Simulation summary

Co<sub>3</sub>NiSi<sub>8</sub> [R-3m], +3% biaxial strain parallel to (0001) | DFT-PBE | relative change in the (0001) interplanar spacing -1.926 %
Mo<sub>2</sub>CoNiSi<sub>2</sub> [R-3m], +2% biaxial strain parallel to (0001) | DFT-PBEsol | relative change in the (0001) interplanar spacing -2.070 %
CaPd<sub>5</sub> [P6/mmm], -0.8% biaxial strain parallel to (0001) | DFT-PBEsol | relative change in the (0001) interplanar spacing 0.586 %
Bi₂SSeTe [R3m], +0.5% biaxial strain in the (0001) plane | PBE+D3(BJ) | relative change in the (0001) interplanar spacing -0.588 %
SnGe3Si12 [R3m], -0.75% biaxial strain in the (0001) plane | DFT (r2SCAN) | relative change in the (0001) interplanar spacing 0.291 %
ordered W<sub>0.25</sub>Mo<sub>0.75</sub>N [P-3m1], +3% biaxial strain parallel to (0001) | DFT-PBE | relative change in the (0001) interplanar spacing -1.667 %
VNbCN [P3m1], -1.5% biaxial strain parallel to (0001) | DFT (r2SCAN) | relative change in the (0001) interplanar spacing 0.720 %
InGaPSb [R3m], +1.5% biaxial strain parallel to (0001) | DFT-PBEsol | relative change in the (0001) interplanar spacing -0.753 %
Ag<sub>2</sub>TaNbO<sub>6</sub> [R3], +2% biaxial strain parallel to (0001) | DFT-PBE | relative change in the (0001) interplanar spacing -1.842 %
In<sub>3</sub>Ga<sub>2</sub>AsSb<sub>4</sub> [R3m], -2.4% biaxial strain parallel to (0001) | DFT-PBEsol | relative change in the (0001) interplanar spacing 1.490 %
CdS [P3m1], -1.5% biaxial strain in the (0001) plane | DFT (r2SCAN) | relative change in the (0001) interplanar spacing 1.393 %
Bi2RuFeO6 [R3], +1% biaxial strain in the (0001) plane | DFT-PBEsol | relative change in the (0001) interplanar spacing -1.735 %
Ge<sub>2</sub>SbGaTe<sub>5</sub> [P3m1], +0.75% biaxial strain parallel to (0001) | rev-vdW-DF2 | relative change in the (0001) interplanar spacing -0.876 %
2H-CuGaO2 [P63/mmc], +0.8% biaxial strain in the (0001) plane | DFT-PBE | relative change in the (0001) interplanar spacing -0.323 %
Sn3Ge4Se4Te3 [R3m], +2.4% biaxial strain in the (0001) plane | DFT-PBEsol | relative change in the (0001) interplanar spacing -2.553 %
AuCuSn<sub>2</sub> [P-6m2], +0.8% biaxial strain parallel to (0001) | DFT-PBE | relative change in the (0001) interplanar spacing -0.572 %